Computed values

formula & space group & case & functional & remark & result \\
\hline
Pt$_{9}$Pd$_{2}$Au intermetallic & P4/mmm, No. 123 & neutral antisite palladium on the platinum sublattice (site 1 of 4), 24-atom host supercell & SCAN+rVV10 & - & average DOS within approximately ±0.4 eV of the Fermi level 1.389 states/eV per atom \\
3R-CuInO$_{2}$ & - & - & PBE0 & - & calculated maximum bandgap in the neighbourhood of the Fermi energy 2.544 eV; calculated energy of the lowest unoccupied state relative to the highest occupied state 2.544 eV \\
AgMnSe$_{2}$ (silver manganese selenide) & R3m, No. 160 & - & PET-OMat-S (machine-learned potential) & not the ground state; without LO-TO splitting & highest optical phonon frequency at Γ 222 1/cm \\
Nb$_{6}$FeAs$_{2}$ (niobium iron arsenide) & P$\bar{6}$2m, No. 189 & (10$\bar{1}$0) face, film 18.3 angstroms in thickness & optB88-vdW & - & average DOS within approximately ±0.2 eV of the Fermi level 0.794 states/eV per atom \\
Fe$_{2}$IrAl$_{3}$ intermetallic & P4/mmm, No. 123 & - & MACE-MPA-0 (machine-learned potential) & - & elastic modulus C$_{44}$ 128.7 GPa; polycrystalline Poisson's ratio ν (Hill average) 0.235; polycrystalline longitudinal sound velocity 5.937 km s⁻¹; shear sound speed (polycrystalline) 3.494 km s⁻¹; Debye temperature from elastic wave velocities 498.1 K \\
WO$_{2}$F$_{2}$ & - & ultrathin sheet & PBEsol & doubtful & lattice parameter a 3.725 angstrom; b-axis length 6.622 angstrom \\
MgBe$_{2}$S$_{3}$ (magnesium beryllium sulfide) & Cc, No. 9 & (010) face, film 16.4 angstroms in thickness & HSE06 & - & calculated E$_{g}$ 4.22 eV \\
CaNiSi$_{3}$ (calcium nickel silicide) & I4mm, No. 107 & (100) face, film 6.1 angstroms in thickness & HSE12s & doubtful: it includes the strain energy of another functional's geometry & surface formation energy 1.07 J m⁻² \\
WAu$_{4}$ intermetallic & I4/m, No. 87 & - & EAM (force field) & - & cell volume per atom 17.4 Å³/atom \\
NiBi$_{2}$F$_{8}$ (nickel bismuth fluoride) & - & lead-on-bismuth substitution in a sheet, substituted fraction x = 1/6 & r2SCAN & not the ground state & cell spin magnetic moment 7 Bohr magnetons; largest atomic spin magnetic moment 1.810 Bohr magnetons \\
SrRuIrGa$_{2}$ intermetallic & I$\bar{4}$m2, No. 119 & neutral antisite ruthenium on the iridium sublattice, 25-atom host supercell & r2SCAN & - & average DOS within approximately ±0.4 eV of the Fermi level 0.784 states/eV per atom \\
VPd$_{3}$ intermetallic & Pm$\bar{3}$m, No. 221 & iron-on-vanadium substitution, substituted fraction x = 1/8 & PBEsol & doubtful & cell spin magnetic moment 12.01 Bohr magnetons \\
Ba$_{2}$GaSnAs (barium gallium tin arsenide) & P2$_{1}$/m, No. 11 & - & SevenNet-0 (machine-learned potential) & - & cell volume per atom 37.0 Å³/atom \\
Nb7Ir6 & R-3m & neutral Ir vacancy, 52-atom cell & r2SCAN & - & average outward displacement of the defect's nearest neighbors -0.027 angstrom; largest atomic shift in the host crystal 0.224 angstrom \\
Pd$_{3}$AuSn intermetallic & - & thin (001)-oriented layer, approximately 9 Å thick, indexed in the unit cell of the ordered structure & r2SCAN & - & average DOS within approximately ±0.2 eV of the Fermi level 0.445 states/eV per atom \\
Hf$_{2}$Ti$_{3}$Nb$_{3}$C$_{4}$ (hafnium titanium niobium carbide) & P3m1, No. 156 & neutral antisite hafnium on the niobium sublattice (site 1 of 3), 48-atom host supercell, chemical potentials taken from the elemental phases & r2SCAN & - & E$_{f}$ -0.29 eV \\
Pb$_{5}$Se$_{4}$Te(001) & I4/mmm, No. 139 & film 15.4 angstroms in thickness & PBEsol & - & VBM depth below vacuum 4.33 eV \\
orthorhombic Ti$_{3}$Sn(110) & - & film 10.0 angstroms in thickness & HSE06 & - & calculated E$_{g}$ 0.00 eV \\
BaPdO$_{3}$ (barium palladium oxide) & P6$_{3}$mc, No. 186 & - & MGGAC & - & conduction-band effective mass 1.63 m0 \\
Zr2Pd3Te10 & P-1 & neutral Zr vacancy, 30-atom cell, from the pure elements & PET-OMAD-S (machine-learned potential) & doubtful: it includes the strain energy of another functional's geometry & E$_{f}$ 3.63 eV \\
CrPO5 & - & S substituting for P in a sheet, 1 in 4 & r2SCAN & - & cell spin magnetic moment 5 Bohr magnetons; largest atomic spin magnetic moment 1.063 Bohr magnetons \\
CsAu2F7 & C2/c & (001) surface, 12.6 Å film & vdW-DF3-opt1 & - & calculated direct gap E$_{g}$,dir 1.978 eV \\
Ca4Se3 & R-3m & - & PBEsol & - & average DOS within approximately ±0.2 eV of the Fermi level 0.222 states/eV per atom \\
Mn$_{5}$Ir intermetallic & P$\bar{6}$2m, No. 189 & (10$\bar{1}$0) face, film 15.1 angstroms in thickness & HISS & - & WF 4.47 eV \\